DFT results

hybrid DFT (HSE06) predicts that rhombohedral Nb₃HfO₆ in R-3 has a calculated smallest direct gap of 2.265 eV.

hybrid DFT (HSE06) gives Ge5SSe2Te2 in Cm a mean electron effective mass of 0.24 m_e.

DFT (r2SCAN) predicts that rhombohedral Cd₃Sn₂STe₄ in R3m has a volume of 36 Å³/atom.

DFT (r2SCAN) predicts that open-framework silicon (Si24) in Cmcm (-0.5% biaxial strain in the (010) plane) has a lowest optical phonon at the zone centre (negative if imaginary) of 57.43 cm⁻¹.

GW (G₀W₀@r2SCAN) predicts that triclinic Cu₂SrSiSSe₃ in P1 has a calculated smallest direct gap of 2.018 eV.

MACE-MPA-0 (machine-learned potential) gives monoclinic Sn₆SiGe₅ in Cm a longitudinal speed of sound in a polycrystal of 3.674 km/s, a transverse speed of sound in a polycrystal of 1.871 km/s and an elastic Debye temperature of 204.1 K.

rev-vdW-DF2 predicts that infinite-layer CuCaO₂ (-1% uniaxial strain along [100]) has a density of states within about 0.2 eV of the Fermi level of 0.178 states/eV per atom, a mean Fermi velocity of 6.680 10⁵ m/s, an energy relative to the unstrained cell of 0.900 meV/atom and a uniaxial stress, positive in tension of -2.428 GPa.

hybrid DFT (HSE06) predicts that orthorhombic RuWNbTi in Pmmm (remark: doubtful: it includes the strain energy of another functional's geometry) has a formation energy of -0.4 eV/atom.

MACE-MPA-0+D3(BJ) (machine-learned potential) gives tetragonal Hg₂GeTe₄ in I-4 (+2.25% shear strain between [001] and [100]) a lowest optical phonon at the zone centre (negative if imaginary) of 31.46 cm⁻¹.

hybrid DFT (HSE06) predicts that trigonal WVN in P31m has a calculated band gap of 0.0 eV.

DFT (PBEsol) gives MoV4 in I4/m (remark: without LO-TO splitting) a highest zone-center phonon frequency of 272 cm-1.

DFT (r2SCAN) gives BaTiP2 in R-3m (on the lattice of BaZrP2) a lowest optical phonon at the zone centre (negative if imaginary) of 77.18 cm⁻¹.